{"compound": "TlO4Cl", "space_group": "F-43m", "system": "+2.25% biaxial strain in the (110) plane, other dimensions held", "method": "LDA", "remark": "doubtful", "electron effective mass [m₀]": 0.74}
{"compound": "O6TiZr2", "space_group": "No. 164", "method": "PBEsol", "remark": "doubtful: it includes the strain energy of another functional's geometry", "E_f [eV atom⁻¹]": -3.29}